First-principles data

At the LDA on r2SCAN+rVV10 geometries level, an m-HfO2 (-111) slab in vacuum (P21/c, 6 cation layers) (with 2 H2O taken up on each face, doped with 2 N for O and 1 O vacancy per 44 Å² cell, dopants in the second cation layer) (remark: the same calculation in r2SCAN+rVV10 missed its lab check) shows a dopant segregation energy ΔE_seg from the middle of the film (negative when favoured) of -0.057 eV per N.

At the one-shot HSE06 on r2SCAN+rVV10 orbitals and geometries level, an isolated TiO2(101) slab of 6 cation layers cleaved from bulk anatase (I41/amd) (2×1 cell, bare, doped with 1 N for O and 1 F for O per 39 Å² cell, dopants in the outermost cation layer) (remark: the same calculation in r2SCAN+rVV10 missed its lab check) shows a dopant segregation energy ΔE_seg from the middle of the film (negative when favoured) of -0.381 eV per N.